HSE06 + spin-orbit coupling gives the Mg0.0625Zn0.9375Se/Al0.25In0.75P heterojunction on a (110) In0.75Ga0.25P substrate (remark: this method failed a lab check: barrier for electrons) a conduction band offset ΔE_c (positive if lower in Mg0.0625Zn0.9375Se) of 0.166 eV.
HSE06 + spin-orbit coupling gives the Hg0.6875Zn0.3125Se0.125Te0.875/Hg0.375Cd0.625S0.25Te0.75 heterojunction on a (001) CdTe substrate a conduction band offset ΔE_c (positive if lower in Hg0.6875Zn0.3125Se0.125Te0.875) of 0.211 eV, a valence band offset ΔE_v (positive if lower in Hg0.375Cd0.625S0.25Te0.75) of 0.215 eV, a calculated energy gap of Hg0.6875Zn0.3125Se0.125Te0.875 of 0.0683 eV and a calculated energy gap of Hg0.375Cd0.625S0.25Te0.75 of 0.495 eV.
HSE06 + spin-orbit coupling predicts that Si0.78125Ge0.21875/Ge on Si0.78125Ge0.21875(001) has a conduction band offset ΔE_c (positive if lower in Si0.78125Ge0.21875) of 0.353 eV, a valence band offset ΔE_v (positive if lower in Ge) of -0.820 eV, a calculated energy gap of Si0.78125Ge0.21875 of 1.04 eV and a calculated energy gap of Ge of 0.570 eV.
HSE06 + spin-orbit coupling gives the CdTe/Zn0.25Cd0.4375Mg0.3125Te heterojunction on a (001) CdTe substrate a conduction band offset ΔE_c (positive if lower in CdTe) of 0.343 eV, a valence band offset ΔE_v (positive if lower in Zn0.25Cd0.4375Mg0.3125Te) of 0.132 eV, a calculated energy gap of CdTe of 1.27 eV and a calculated energy gap of Zn0.25Cd0.4375Mg0.3125Te of 1.74 eV.
HSE06 + spin-orbit coupling gives the Ga0.5In0.5As/AlSb0.3125As0.6875 heterojunction on a (001) AlAs substrate a conduction band offset ΔE_c (positive if lower in Ga0.5In0.5As) of 0.432 eV, a valence band offset ΔE_v (positive if lower in AlSb0.3125As0.6875) of 0.124 eV, a calculated energy gap of Ga0.5In0.5As of 0.767 eV and a calculated energy gap of AlSb0.3125As0.6875 of 1.32 eV.
HSE06 + spin-orbit coupling gives Si0.09375Ge0.90625/Si0.59375Ge0.28125Sn0.125 on Si0.75Ge0.25(001) a conduction band offset ΔE_c (positive if lower in Si0.09375Ge0.90625) of -0.270 eV, a valence band offset ΔE_v (positive if lower in Si0.59375Ge0.28125Sn0.125) of 0.231 eV, a calculated energy gap of Si0.09375Ge0.90625 of 0.634 eV and a calculated energy gap of Si0.59375Ge0.28125Sn0.125 of 0.594 eV.
a dielectric-dependent hybrid + spin-orbit coupling predicts that PbZr0.5Ti0.5O3/KTaO3 on YLuO3(001) (remark: this method failed a lab check: barrier for electrons) has a conduction band offset ΔE_c (positive if lower in PbZr0.5Ti0.5O3) of -0.441 eV.
HSE06 + spin-orbit coupling predicts that InAs/Al0.1875Ga0.8125As0.125Sb0.875 on InAs(001) has a conduction band offset ΔE_c (positive if lower in InAs) of 0.898 eV, a valence band offset ΔE_v (positive if lower in Al0.1875Ga0.8125As0.125Sb0.875) of -0.461 eV, a calculated energy gap of InAs of 0.300 eV and a calculated energy gap of Al0.1875Ga0.8125As0.125Sb0.875 of 0.737 eV.